formula; system; functional; remark; onset of the O K-edge absorption (where the cross-section reaches 0.25 Mb) [eV]; centroid of the O K-edge absorption (over 528 to 548 eV) [eV]; peak energy of the O K-edge absorption (1st of 3 peaks) [eV]; peak energy of the O K-edge absorption (2nd of 3 peaks) [eV]; peak energy of the O K-edge absorption (3rd of 3 peaks) [eV]
amorphous In-Zn oxide (In:Zn = 1:2); O atom (neighbours Zn at 2.00 Å (which has 4 O), In at 2.13 Å (5 O), In at 2.19 Å (6 O), In at 2.20 Å (5 O)), defect-free, quenched sample 4, 1 eV broadening, energy scale calibrated to ZnO's measured peak; r²SCAN with half a core hole; "such values missed their lab check; a learned potential made the glass"; 531.49; 538.64; 533.4; 536.8; 539.5
indium zinc oxide (amorphous, 5 In per 1 Zn); O atom (neighbours Zn at 2.02 Å (which has 5 O), In at 2.14 Å (6 O), In at 2.24 Å (5 O), In at 2.29 Å (5 O)), sample 4, generated by quenching, no defect introduced, smeared by 1 eV, energy axis anchored to the peak position measured for ZnO; r²SCAN with a full core hole; "such values missed their lab check; a learned potential made the glass"; 531.62; 538.12; 533.3; 537.5; 541.9
gallium zinc oxide (amorphous, 1 Ga per 1 Zn); O atom (neighbours Ga at 1.88 Å (which has 4 O), Ga at 1.94 Å (4 O), Zn at 2.11 Å (4 O), Zn at 2.12 Å (4 O)), sample 4, generated by quenching, no defect introduced, smeared by 1 eV, energy axis anchored to the peak position measured for ZnO; LAK with a full core hole on r²SCAN geometries; "such values missed their lab check; a learned potential made the glass"; 532.85; 538.48; 534.3; 538.6; 540.8
a-InGaZnO4 (cooling rate 3 K/ps); O atom (neighbours Ga at 1.91 Å (which has 5 O), In at 2.09 Å (6 O), Zn at 2.09 Å (5 O), In at 2.29 Å (6 O)), sample 5, generated by quenching, no defect introduced, smeared by 1 eV, energy axis anchored to the peak position measured for ZnO; LAK with a full core hole on r²SCAN geometries; "such values missed their lab check; a learned potential made the glass"; 532.23; 538.48; 534.5; 537.5; 539.9